Computed values

crystal & space group & system & method & remark & result & lab value \\
\hline
Ta2NbGe6 & C222 & - & PET-OMAD-S (machine-learned potential) & - & average volume per atom 15.8 Å^3/atom & - \\
Mo3S4SeTe & Cm & sheet, 2 layers & PBEsol & doubtful & electron affinity (EA) 3.90 eV & - \\
La3YO6 & P3m1 & (11-20) surface, 7.7 Å film & r2SCAN+rVV10 & doubtful: it includes the strain energy of another functional's geometry & specific surface energy 1.33 J/m^2 & - \\
SnGe3SSe3 & R3m & sheet, 1 layer & rev-vdW-DF2 & - & cleavage energy Ecl 1.04 J/m^2 & - \\
Li2TiO3 & C2/c & (010) surface, 4.3 Å film & revPBE & - & calculated direct band gap 2.279 eV & - \\
Zr2NbN3 & P-3m1 & substitutional O impurity at the N site (next to 6 Zr), 1 in 12 & LAK & - & D(E) averaged from about 0.4 eV below to about 0.4 eV above EF 0.364 states/eV per atom & - \\
TiSnTe4 & Imma & - & PET-OMAD-S (machine-learned potential) & - & average volume per atom 29.8 Å^3/atom & - \\
LuBiV2O8 & I-4 & - & MACE-MPA-0+D3(BJ) (machine-learned potential) & - & G_VRH 53.69 GPa; VRH-averaged elastic modulus E 143.5 GPa; highest zone-center phonon frequency of the computed cell 808.2 cm⁻¹; energy of mixing ΔE_mix (reference states: BiVO4 and LuVO4, both in space group I41/a) 10.76 meV/atom; Poisson's ratio (Voigt–Reuss–Hill average) 0.336; polycrystalline longitudinal sound velocity 5.591 km s⁻¹ & - \\
PtNiGeSi & P21 & (100) surface, 9.7 Å film & AM05 & - & work function φ 4.61 eV & - \\
BaAg2SnS4 & I222 & (001) surface, 8.3 Å film & HSE06@PBE & - & calculated electronic band gap 2.30 eV & bulk BaAg2SnS4 (orthorhombic, I222): band gap = 1.88 eV (single crystal) \\
Sn6Ge3PbSi2 & C2 & (100) surface, 19.9 Å film & RPBE & - & work function φ 4.27 eV & - \\
TiTaC2 & R-3m & - & vdW-DF-C09 & - & D(E) averaged from about 0.4 eV below to about 0.4 eV above EF 0.289 states/eV per atom & - \\
Ga3BAs4 & P-43m & - & PBE & doubtful & mean high-frequency relative permittivity 16.12; n∞ (orientational average) 4.015 & - \\
Nb2N3 & P-3m1 & - & r²SCAN & - & average volume per atom 10.5 Å^3/atom & - \\
SnGeSi6O16 & C2 & - & rigid-ion Morse (force field) & - & G_VRH 26.55 GPa; VRH-averaged elastic modulus E 38.76 GPa; highest zone-center phonon frequency of the computed cell 1068 cm⁻¹; energy of mixing ΔE_mix (reference states: GeSi3O8 and SnSi3O8, both in space group C2) 2.066 meV/atom & - \\
Heusler MnFe2Al & Fm-3m & Co substituting for Fe, 1 in 16 & PBEsol & not the ground state & substitution energy E_sub -0.17 eV & - \\
β-Si3N4 & P63/m & Se substituting for N (site 2 of 2), 1 in 16 & PBEsol & - & substitution energy E_sub 6.43 eV & - \\
Zn5S2Te3 & R3m & (11-20) surface, 6.1 Å film & r²SCAN & - & specific surface energy 0.31 J/m^2 & - \\
PdSeS & Pca21 & substitutional Sb impurity at the S site, 1 in 8 & PBEsol & - & calculated E_gap (HOMO-LUMO) 0.000 eV & - \\
RuIr2NiSi8 & Cmmm & substitutional Ga impurity at the Ir site, 1 in 4 & r²SCAN & - & substitution energy E_sub 2.58 eV & - \\
zincblende TiC & F-43m & (110) surface, 5.0 Å film & r²SCAN & doubtful: the k-points may have missed a band edge, or a crossing of bands & ionization potential 3.43 eV & - \\
ZnP2 & - & (001)-oriented film, about 14 Å thick, with Sb for the outermost P & PBE+D3(BJ) & - & calculated direct band gap 1.777 eV & - \\
hexagonal TaSi2 & - & - & PBEsol & - & D(E) averaged from about 0.2 eV below to about 0.2 eV above EF 0.340 states/eV per atom & - \\
PtNiSi2 & P4mm & (110) surface, 4.6 Å film & r²SCAN & - & work function φ 4.97 eV & - \\
CaMgCo4S8 & F-43m & - & PET-OMat-S (machine-learned potential) & - & vt (polycrystal) 2.849 km s⁻¹; Debye temperature from elastic constants 366.1 K & - \\
GeBiSbTe4 & R3m & - & LAK & - & calculated direct band gap 0.244 eV & GeBiSbTe4 (trigonal, R-3m): band gap = 0.2 eV \\
Li3N-type Na3N & - & substitutional O impurity at the N site, 25% O & r²SCAN & - & lattice parameter along the a axis 4.376 angstrom; lattice parameter c 4.738 angstrom; avg. dopant–NN distance (8 neighbors) 2.490 angstrom; lattice volume change on a per-atom basis -0.946 % & - \\
Li3PS4 & I-42m & (100) surface, 5.6 Å film & HSE06@PBE & - & ionization potential 6.45 eV & - \\
CdZnSSe & P3m1 & - & LDA & doubtful: it includes the strain energy of another functional's geometry & formation energy from the elements -0.62 eV/atom & - \\
ZrN & P63/mmc & neutral O interstitial, 36-atom cell, Zr-rich & SevenNet-0 (machine-learned potential) & - & E_form -0.95 eV & - \\
LaNiBN & P4/nmm & (100) surface, 7.5 Å film & PBE & - & D(E) averaged from about 0.2 eV below to about 0.2 eV above EF 0.519 states/eV per atom & - \\
CdHgSTe & P3m1 & - & Stillinger-Weber (force field) & - & average volume per atom 29.1 Å^3/atom & - \\